Simulation summary

We ran r2SCAN-D4//ωB97X-D3(BJ) on gaseous VO(NH2)2⁻ (triplet, anion of: diamidooxovanadium) (remark: the singlet is spin-contaminated, so the true gap may differ much) and found that its electronic energy difference (singlet minus triplet) is 0.19 eV.
When gaseous IrCp(PMe3) (name: (cyclopentadienyl)(trimethylphosphine)iridium) is calculated with B2GP-PLYP-D3(BJ)//ωB97X-D3(BJ) (remark: the singlet is spin-contaminated, so the true gap is probably about twice this), the electronic energy difference (singlet minus triplet) is 0.16 eV.
When gaseous TaCl3I⁻ (triplet, anion of: trichloroiodotantalum) is calculated with r2SCAN-D4//ωB97X-D3(BJ) (remark: the singlet is spin-contaminated, so the true gap is probably about twice this), the electronic energy difference (singlet minus triplet) is 0.31 eV.
When gaseous NiCl2(C2H4) (name: dichloro(ethylene)nickel) is calculated with PBE0-D3(BJ)//ωB97X-D3(BJ) (remark: the singlet is spin-contaminated, so the true gap may differ much), the electronic energy difference (singlet minus triplet) is 0.37 eV.